Crystal, Case, Method, Remark, σ_max (total electron-impact ionization) [Å²], Electron impact energy at maximum σ_ion [eV]
gaseous In(allyl), name: (allyl)indium, binary-encounter-Bethe (BEB) theory on Hartree-Fock orbitals with an ωB97M-V threshold, not checked against measurements; a structure keeps a stray imaginary mode, 12.4, 68
gaseous W(O)Me, name: methyloxotungsten, binary-encounter-Bethe (BEB) theory on Hartree-Fock orbitals with an ωB97M-V threshold, not checked against measurements; Hartree-Fock's electronic state may differ from DFT's, 9.18, 76